Simulation summary

HSE06 gives the Li2CaI4 (110) surface (C2/m) (4.3 Å film) a mean nearest-neighbor separation of 2.753 Å, a film thickness (nucleus to nucleus) of 3.079 Å and a closest atom–atom distance of 2.678 Å.
r²SCAN gives the (100) surface of CuSbSe (Pmn21) (3.8 Å film) a mean nearest-neighbor separation of 2.427 Å, a film thickness (nucleus to nucleus) of 2.671 Å and a closest atom–atom distance of 2.365 Å.
PBEsol gives the UPtGe (100) surface (Imm2) (8.7 Å film) a mean nearest-neighbor separation of 2.643 Å, a film thickness (nucleus to nucleus) of 7.038 Å and a closest atom–atom distance of 2.485 Å.
PBEsol gives the RbLiO (110) surface (Pnma) (9.2 Å film) a mean nearest-neighbor separation of 2.100 Å, a film thickness (nucleus to nucleus) of 10.42 Å and a closest atom–atom distance of 1.755 Å.
HSE06 gives the IrAsTe (010) surface (Pca21) (6.2 Å film) a mean nearest-neighbor separation of 2.474 Å, a film thickness (nucleus to nucleus) of 4.547 Å and a closest atom–atom distance of 2.406 Å.
PBEsol predicts that a slab cut parallel to the (11-20) plane of NiSn (about 14 Å thick, with Ge for the outermost Sn) has a mean nearest-neighbor separation of 2.459 Å, a thickness d from the bottommost to the topmost atom of 11.38 Å and a nearest-neighbor distance between a substituted site and the rest of the film of 2.331 Å.
r²SCAN gives the La3Co (001) surface (Pnma) (13.0 Å film) a mean nearest-neighbor separation of 2.589 Å, a film thickness (nucleus to nucleus) of 12.73 Å and a closest atom–atom distance of 2.210 Å.
HSE06 gives the ScAgTe2 (001) surface (P-421m) (18.2 Å film) a mean nearest-neighbor separation of 2.828 Å, a film thickness (nucleus to nucleus) of 16.25 Å and a closest atom–atom distance of 2.773 Å.
HSE06 gives the ordered Cd0.25Hg0.25Zn0.5Te (010) surface (Cm) (11.1 Å film) a mean nearest-neighbor separation of 2.675 Å, a film thickness (nucleus to nucleus) of 9.548 Å and a closest atom–atom distance of 2.580 Å.
r²SCAN predicts that the Ti4TaAl5 (110) surface (P4/mmm) (7.9 Å film) has a mean nearest-neighbor separation of 2.771 Å, a film thickness (nucleus to nucleus) of 6.030 Å and a closest atom–atom distance of 2.758 Å.
HSE06 gives the ordered FrBr0.8I0.2 (100) surface (Immm) (5.2 Å film) a mean nearest-neighbor separation of 3.537 Å, a film thickness (nucleus to nucleus) of 2.824 Å and a closest atom–atom distance of 3.495 Å.
r²SCAN predicts that the (101) surface of CoAuSn4 (P4/mmm) (7.4 Å film) has a mean nearest-neighbor separation of 2.688 Å, a film thickness (nucleus to nucleus) of 5.605 Å and a closest atom–atom distance of 2.605 Å.
r²SCAN gives the RhPd5 (110) surface (P4/mmm) (3.9 Å film) a mean nearest-neighbor separation of 2.649 Å, a film thickness (nucleus to nucleus) of 1.949 Å and a closest atom–atom distance of 2.506 Å.
PBEsol predicts that the TlCdBr3 (010) surface (Pnma) (8.2 Å film) has a mean nearest-neighbor separation of 2.690 Å and a closest atom–atom distance of 2.552 Å.
HSE06 gives the (11-20) surface of CdInPS (R3m) (6.2 Å film) a mean nearest-neighbor separation of 2.499 Å, a film thickness (nucleus to nucleus) of 4.645 Å and a closest atom–atom distance of 2.453 Å.
r²SCAN predicts that the (010) surface of Y4CuIn (P21/m) (10.4 Å film) has a mean nearest-neighbor separation of 2.922 Å, a film thickness (nucleus to nucleus) of 10.17 Å and a closest atom–atom distance of 2.743 Å.
r²SCAN gives the ordered Hf0.25Zr0.5Ti0.25N (11-20) surface (P3m1) (7.7 Å film) a mean nearest-neighbor separation of 2.112 Å, a film thickness (nucleus to nucleus) of 6.266 Å and a closest atom–atom distance of 1.967 Å.
PBEsol gives a (0001) film of Sc4Pd2Ag (about 15 Å thick (on the ordered crystal's own axes), with Lu for the outermost Sc) a mean nearest-neighbor separation of 2.804 Å, a thickness d from the bottommost to the topmost atom of 13.33 Å and a nearest-neighbor distance between a substituted site and the rest of the film of 2.929 Å.
r²SCAN predicts that the ordered Mg0.2Hg0.8Se0.2Te0.8 (010) surface (Imm2) (4.6 Å film) has a mean nearest-neighbor separation of 2.697 Å, a film thickness (nucleus to nucleus) of 3.338 Å and a closest atom–atom distance of 2.500 Å.
r²SCAN predicts that the VRuAg2 (101) surface (P4/nmm) (8.6 Å film) has a mean nearest-neighbor separation of 2.600 Å, a film thickness (nucleus to nucleus) of 8.153 Å and a closest atom–atom distance of 2.241 Å.
r²SCAN gives the Cu2SiSe4 (101) surface (I-42m) (9.5 Å film) a mean nearest-neighbor separation of 2.293 Å, a film thickness (nucleus to nucleus) of 8.543 Å and a closest atom–atom distance of 2.254 Å.
r²SCAN predicts that the CaYPt4In2 (11-20) surface (P-6m2) (6.8 Å film) has a mean nearest-neighbor separation of 2.754 Å, a film thickness (nucleus to nucleus) of 4.829 Å and a closest atom–atom distance of 2.679 Å.
r²SCAN predicts that the Pd3In (0001) surface (P63/mmc) (11.3 Å film) has a mean nearest-neighbor separation of 2.791 Å, a film thickness (nucleus to nucleus) of 9.094 Å and a closest atom–atom distance of 2.781 Å.
r²SCAN gives the Sc4Ni2ZnGa (10-10) surface (R-3m) (6.6 Å film) a mean nearest-neighbor separation of 2.636 Å, a film thickness (nucleus to nucleus) of 5.469 Å and a closest atom–atom distance of 2.346 Å.